Calculated properties

According to B3LYP-D4/C-PCM, the intermediate in the aqueous cleavage of the Hf-O bond of HfF3-OHf(OH)3 (a cluster model of HfO2) by HF (3 further explicit waters, etchant at 1 mol/L, a path on which the metal first binds the new group; at this point: with the bond whole and a new group other than water on the metal) has a Hf–O distance to the leaving group of 2.165 Å.